Simulation summary

* K₅Ti₃O₈ [P1̄]: r2SCAN+rVV10 maximum atomic magnetic moment μ_max 0.41 Bohr magnetons, saturation magnetization 0.00 T, energy advantage of parallel spin alignment over the best alternative arrangement -6 meV per magnetic atom
* Ba3Yb2O5Te [P4/mmm]: DFT-r2SCAN maximum atomic magnetic moment μ_max 0.91 Bohr magnetons, saturation magnetization 0.00 T, energy advantage of parallel spin alignment over the best alternative arrangement -1 meV per magnetic atom
* Mn₂TiIrO₆ [R3]: r2SCAN+U maximum atomic magnetic moment μ_max 4.01 Bohr magnetons, saturation magnetization 0.96 T, modulus of the electron spin polarization P(EF) 100 %, energy advantage of parallel spin alignment over the best alternative arrangement 16.3 meV per magnetic atom
* LiVPd₂ [I4/mmm]: DFT-r2SCAN calculated density 7.93 g/cm3, cohesive energy 3.87 eV/atom, DOS at the Fermi level 0.659 per eV per atom
* CrTi₂O₆ [P4₂/mnm]: r2SCAN+U maximum atomic magnetic moment μ_max 1.75 Bohr magnetons, saturation magnetization 0.26 T, energy advantage of parallel spin alignment over the best alternative arrangement 4.9 meV per magnetic atom
* orthorhombic MnCoGe: DFT-r2SCAN modulus of the electron spin polarization P(EF) 85 %
* ThTa₄C₅ [R3̄m], without spin polarization: DFT-r2SCAN V/N 12.3 Å³/atom
* KSc2InTe4 [P2/m]: HSEsol magnetic moment 0.00 μB/atom
* FeS [P42/mnm]: DFT-r2SCAN maximum atomic magnetic moment μ_max 3.08 Bohr magnetons, saturation magnetization 0.00 T, modulus of the electron spin polarization P(EF) 0.0 %, energy advantage of parallel spin alignment over the best alternative arrangement -196 meV per magnetic atom [experiment: FeS (hexagonal): ordered moment 4 μB (for Fe, neutron diffraction)]
* Li₂Y₃CuSn₃ [Amm2]: DFT-r2SCAN calculated VBM–CBM gap 0.00 eV
* TlAgTe [P21/m]: r2SCAN+rVV10 calculated VBM–CBM gap 0.61 eV
* MoTe₂ [P31m]: r2SCAN+D4 calculated density 7.42 g/cm3, signed distance to the hull of all other phases (positive above) 138 meV per atom, DOS at the Fermi level 0.21 per eV per atom [experiment: MoTe2 (hexagonal, P63/mmc): density 7.7 g/cm³ (298 K)]
* BaCu₂Se₂ [Pnma]: DFT-r2SCAN calculated density 6.47 g/cm3, signed distance to the hull of all other phases (positive above) 1 meV per atom, cohesive energy 4.03 eV/atom
* Sc₂RhAl₃ [P6₃/mmc]: DFT-r2SCAN maximum atomic magnetic moment μ_max 0.12 Bohr magnetons, saturation magnetization 0.04 T, modulus of the electron spin polarization P(EF) 19 %, energy advantage of parallel spin alignment over the best alternative arrangement 5 meV per magnetic atom
* Li₂CoCrO₄ [R3̄m]: PBE+U magnetic moment 0.00 μB/atom
* Rb₂AgAuBr₆ [C2/m]: HSEsol V/N 33.0 Å³/atom
* L21 Fe₂VSi, transition: Néel: r2SCAN linear response linear-response magnon bandwidth W 465 meV, magnon velocity vm calculated by the linear-response method 87.3 km s⁻¹
* CsAgBi₂S₄ [Cmc2₁]: r2SCAN+D3 formation energy -0.62 eV/atom
* LaYbAs [P4/nmm]: r2SCAN+rVV10 magnetic moment 0.43 μB/atom
* LiRhSiO₄ [Pnma]: DFT-r2SCAN calculated density 4.89 g/cm3, signed distance to the hull of all other phases (positive above) 64 meV per atom, cohesive energy 5.37 eV/atom
* RhPtSi [Pnma]: DFT-r2SCAN magnetic moment 0.00 μB/atom
* CaZn₂Al₂ [I4/mmm]: DFT-r2SCAN magnetic moment 0.00 μB/atom
* Ag₂UTcO₆ [R3̄]: DFT-r2SCAN V/N 12.8 Å³/atom
* CsPbScO4 [P21/m]: r2SCAN+rVV10 calculated VBM–CBM gap 2.03 eV
* Na₂LiYBi₂ [P4̄m2]: r2SCAN+rVV10 magnetic moment 0.00 μB/atom
* LiNbIrGa [F4̄3m]: DFT-PBE V/N 14.6 Å³/atom
* KCuMnF₇ [Imma]: r2SCAN+U formation energy -2.49 eV/atom
* ScMg2H6 [I4/mmm]: DFT-PBE V/N 9.0 Å³/atom
* EuHfP₂ [R3̄m]: DFT-r2SCAN formation energy -1.52 eV/atom
* LaNpIr3In [P-3m1]: DFT-r2SCAN V/N 19.9 Å³/atom
* Tl₂SeO₄ [C2]: r2SCAN+rVV10 calculated density 7.25 g/cm3, signed distance to the hull of all other phases (positive above) -44 meV per atom, cohesive energy 3.62 eV/atom [experiment: Tl2SeO4 (Pnma): density 6.875 g/cm³]
* CuAlP₂Se₆ [P3̄1c]: DFT-HSE06 calculated lowest direct bandgap 1.90 eV